Within PBEsol on r2SCAN geometries, a Ru substitutional on N in Mo2N in I41/amd, No. 141 (remark: not checked against measurements; the host's order may not be its lowest; the perfect host can distort, which makes this less sure) is found to have a solution energy of Ru relative to bulk Ru and N2 of 6.64 eV.
Within r2SCAN, a Ni substitutional on Ru in RuAl in Pm-3m, No. 221 (rich limits set by the pure elements or spontaneous vacancies, ignoring other compounds) (remark: not checked against measurements) is found to have a solution energy of Ni under Ru-rich conditions, relative to bulk Ni of -0.27 eV and a solution energy of Ni under Al-rich conditions, relative to bulk Ni of -1.69 eV.
Within r2SCAN+rVV10 on rescaled r2SCAN geometries, the Cl interstitial in ZrN in Fm-3m, No. 225 (most stable site, Cl takes a site of N and pushes that atom out, Cl next to 4 N and 6 Zr, host N displaced off the lattice sites, Cl taken from Cl2 gas) (remark: not checked against measurements; the small cell strains the interstitial, raising its energy) is found to have a heat of solution without zero-point correction of 6.28 eV and a zero-point-corrected dissolution energy (zero-point term from r²SCAN) of 6.33 eV.
Within r2SCAN on r2SCAN+rVV10 geometries, one H2 molecule in vitreous Si3N4 (at one cell's lowest site, centred 2.46 Å from the nearest atom of the undisturbed glass, closest contact H to N 2.21 Å) (remark: not checked against measurements; a learned potential made the glass; for the intact gas, which may also react with the glass) is found to have a solution energy E_sol (gas-phase reference, negative = bound) of 0.29 eV.
One H2 molecule in organosilicate glass (SiCOH) with 25% of its bridges as Si-CH2-Si (Si32C16O48H32 model) (at one cell's lowest site, centred 2.55 Å from the nearest atom of the undisturbed glass, closest contact H to H 2.56 Å) was studied in r2SCAN+rVV10 (remark: not checked against measurements; the glass is a bond-switching model), where its solution energy E_sol (gas-phase reference, negative = bound) equals -0.12 eV and its ZPE correction to E_sol equals 0.06 eV.
a single Mg interstitial in bond-switching amorphous SiO2 of ordinary density (charge +1, Fermi level at mid-gap, mean over cells' lowest sites) was studied in DD-PBE0 on r2SCAN geometries (remark: not checked against measurements; the glass is a bond-switching model), where its insertion energy relative to an isolated Mg atom equals -1.39 eV.
Within DD-PBE0 on r2SCAN geometries, interstitial Mo in amorphous Zr2Al2O7 (charge +5, Fermi level at mid-gap, mean over cells' lowest sites) (remark: not checked against measurements; a learned potential made the glass) is found to have an insertion energy relative to an isolated Mo atom of -4.02 eV.
Within DD-PBE0 on r2SCAN geometries, an extra Li atom in amorphous Si2N2O (charge 0, mean over cells' lowest sites) (remark: not checked against measurements; a learned potential made the glass; the guest binds to a flaw of the glass in some cells; charge or spin leaves the guest in some cells) is found to have an insertion energy relative to an isolated Li atom of -2.32 eV.
Within rev-vdW-DF2 on r2SCAN+rVV10 geometries, one H2O molecule in vitreous AlN (at one cell's lowest site, centred 2.11 Å from the nearest atom of the undisturbed glass, closest contact H to N 1.39 Å) (remark: not checked against measurements; a learned potential made the glass; for the intact gas, which may also react with the glass) is found to have a solution energy E_sol (gas-phase reference, negative = bound) of 0.84 eV.
Within PBEsol on r2SCAN geometries, a Mg substitutional on Ta in TaSi2 in P6222, No. 180 (rich limits set by the pure elements or spontaneous vacancies, ignoring other compounds) (remark: not checked against measurements) is found to have a solution energy of Mg under Ta-rich conditions, relative to bulk Mg of 2.64 eV and a solution energy of Mg under Si-rich conditions, relative to bulk Mg of 0.89 eV.
One H atom captured by the Si monovacancy in Ni3Si in Pm-3m, No. 221 (H next to 3 Ni, including the vacancy's formation, H taken from H2 gas, removed Si referred to the pure element) was studied in RPBE on rescaled r2SCAN geometries (remark: not checked against measurements), where its heat of solution without zero-point correction equals 3.12 eV and its zero-point-corrected dissolution energy (zero-point term from r²SCAN) equals 3.18 eV.
Within RPBE on r2SCAN geometries, an Al substitutional on C in MoC in P-6m2, No. 187 (rich limits set by the pure elements or spontaneous vacancies, ignoring other compounds) (remark: not checked against measurements) is found to have a solution energy of Al under Mo-rich conditions, relative to bulk Al of 4.82 eV and a solution energy of Al under C-rich conditions, relative to bulk Al of 5.19 eV.